DFT results

Compound & Space group & System & Theory & Surface energy [J/m2] \\
\hline
ZrCo2GaAl4 & I4/mmm & (114) surface & r²SCAN & 1.87 \\
Mo$_5$SiAs$_2$(001) surface & I4/mcm & - & r²SCAN & 1.56 \\
orthorhombic calcium metagermanate perovskite(011) surface & - & - & r²SCAN & 1.23 \\
Ti$_4$Ga$_2$N$_3$(01$\bar{1}$5) surface & P$\bar{3}$m1 & - & r²SCAN & 1.32 \\
RbCd2AlTe4 & I-42m & (001) surface & r²SCAN+rVV10 & 0.31 \\
Be7Al2C2N4 & R-3c & (01-12) surface & r²SCAN & 2.17 \\
AlInS$_3$(10$\bar{1}$0) surface & P6$_1$ & - & r²SCAN & 0.53 \\
In2SiSe4 & I222 & (011) surface & r²SCAN+rVV10 & 0.21 \\
AlAuY$_2$(110) surface & Fm$\bar{3}$m & - & r²SCAN & 1.01 \\
Al$_2$Ni$_2$Si(02$\bar{2}$1) surface & P$\bar{3}$m1 & nonmagnetic calculation & r²SCAN & 1.75 \\
Zr$_4$Ge$_3$Si$_5$(013) surface & Amm2 & - & r²SCAN & 1.47 \\
Hf3TiGe7TcF32 & P1 & (010) surface & r²SCAN+rVV10 & 0.29 \\